Simulation summary

According to GGA-PBEsol, neutral V_Al (site 2 of 6) in Al6N5P (space group Cm, No. 8) (36-atom simulation cell) has a total magnetic moment per cell of 1 μB and a largest local magnetic moment (spin contribution) of 0.646 μB. At the optB86b-vdW level, neutral F_i in cubic strontium difluoride (24-atom simulation cell) shows a total magnetic moment per cell of 1 μB and a largest local magnetic moment (spin contribution) of 0.395 μB. According to GGA-PBEsol, C substituting for N (site 2 of 4) in GeSi2N4 (space group P21/m) (1 in 16) has a total magnetic moment per cell of 1 μB and a largest local magnetic moment (spin contribution) of 0.379 μB. According to GGA-PBE, a neutral Na-on-As antisite in Na3As (space group P63/mmc) (24-atom cell) (remark: doubtful) has a total magnetic moment per cell of 0.190 μB and a largest local magnetic moment (spin contribution) of 0.004 μB.